## Al5P2As2Sb (Imm2)
PBEsol results
Hill shear modulus: 38.59 GPa
Young's modulus (Voigt–Reuss–Hill average): 98.42 GPa
Poisson's ratio (Voigt–Reuss–Hill average): 0.275
hardness (Vickers, empirical estimate): 5.827 GPa
polycrystalline longitudinal sound velocity: 6.073 km/s